Computed values

PET-MAD-S 1.6 (machine-learned potential) run on PtGaSi (P4/nmm), neutral Pt-on-Si antisite, 24-atom cell, from the pure elements finished: defect formation energy = 0.70 eV
optB88-vdW run on Ba2AgSbO6 (I4/m), neutral Sb vacancy, 50-atom cell, from the pure elements (remark: doubtful: it includes the strain energy of another functional's geometry) finished: defect formation energy = 9.53 eV
hybrid DFT (HSE06) run on WNbGeSi3 (No. 99), neutral W_Nb center, pure-element reservoirs, 24-atom supercell (remark: doubtful: it includes the strain energy of another functional's geometry) finished: defect formation energy = 0.76 eV
DFT-PBEsol run on MnFeCoNi (I-4m2), neutral C interstitial, 32-atom cell, from the pure elements finished: defect formation energy = 0.27 eV